{"formula": "tungsten vacancy close to the a-Al2O3/ML-WSe2 interface", "case": "3.2 Å into the monolayer WSe2 from interface 2, at a site bonded to 6 Se", "xc": "HSE06+D3(BJ)", "remark": "one site in one model; shallow levels aren't counted; includes a wider rearrangement of the stack; the carrier is trapped on other atoms nearby; a broken-symmetry spin state", "most stable charge state for EF at the valence band maximum of monolayer WSe2 [e]": 0.00, "energetically most favourable defect charge with the Fermi level at the CB edge of a single WSe2 layer [e]": -3}